Calculated properties

r2SCAN on HSE06 geometries predicts that Os substituting for Ge (Os(Ge)) in argutite (GeO₂) (charge +1, spin 3/2, about D2h symmetry) (remark: the ground state is unsure) has a total spin-up minus spin-down population of the Ge atoms of 0.06 electrons, a total spin-up minus spin-down population of the O atoms of 0.98 electrons and a total spin-up minus spin-down population of the Os atoms of 1.96 electrons.